First-principles data

| Compound | Space group | Case | Functional | Remark | Result |
|---|---|---|---|---|---|
| ordered Cd0.2Zn0.8Te | P3m1 | biaxially strained by -2% in the (0001) plane | HSE06 | - | calculated band gap 1.8 eV |
| Ruddlesden-Popper Sr3Fe2O6 | - | - | r²SCAN | not the ground state; without LO-TO splitting | highest zone-center phonon 618 cm⁻¹ |
| Cu6 S4 Se4 Sn1 W1 | Imm2 | biaxially strained by +0.8% in the (010) plane | HSE06 | - | calculated band gap 1.4 eV |
| C1 Ga1 O1 Y1 | R-3m | - | HSE06 | - | lowest optical phonon at the zone centre (negative if imaginary) 93.96 cm⁻¹ |
| Al1 Nb1 O4 | F-43m | - | r²SCAN | - | energy relative to the C2/m structure 113.6 meV/atom |
| CaO3 | Aea2 | +1.5% biaxial strain in the (001) plane | PBEsol | - | lowest optical phonon at the zone centre (negative if imaginary) 85.14 cm⁻¹; mean electronic relative permittivity 3.256; long-wavelength refractive index (mean over directions) 1.805 |
| ordered W0.75Mo1.25Ta | Imm2 | - | EAM (force field) | - | shear modulus (Hill average) 108.7 GPa; Young's modulus (Hill average) 284.6 GPa; highest zone-centre vibration of the computed cell 232.1 cm⁻¹; energy of mixing from WMo3 and WTa3 in the Fm-3m structure -50.85 meV/atom; Poisson's ratio (Hill average) 0.309; longitudinal speed of sound in a polycrystal 5.154 km/s |
| In3 Pt2 | C2/m | - | HSEsol | - | calculated band gap 0.0 eV |
| O3 Sr1 | Aea2 | lattice parameters set to CaO3 values | DD-r²SCANH | - | calculated band gap 6.4 eV |
| C2 Nb1 V2 | R-3m | - | PBEsol | - | density of states within about 0.2 eV of the Fermi level 0.520 states/eV per atom; shear modulus (Hill average) 137.3 GPa; Young's modulus (Hill average) 347.6 GPa; elastic constant C11 483.1 GPa; elastic constant C12 113.8 GPa; elastic constant C13 148.8 GPa |
| AlGa3PAs2Sb | P1 | - | PBEsol | - | formation energy -0.3 eV per atom |
| Se | P3121 | +0.75% shear strain between [11-20] and [0001] | rev-vdW-DF2 | - | lowest optical phonon at the zone centre (negative if imaginary) 121.8 cm⁻¹ |
| Mo6RhAl | Pm-3 | - | LDA | - | volume 15 Å³ per atom |
| CuHg2AlS4 | I-4 | - | PET-OMAD-S (machine-learned potential) | - | formation energy -0.5 eV per atom |
| PdNi2Ge4 | R-3m | +4.5% biaxial strain in the (0001) plane | PET-OMat-S (machine-learned potential) | - | energy relative to the unstrained cell 38.23 meV/atom; mean in-plane stress, positive in tension 7.799 GPa |
| modified-fluorite RuO2 | - | - | OFR2 | - | density of states within about 0.4 eV of the Fermi level 0.531 states/eV per atom |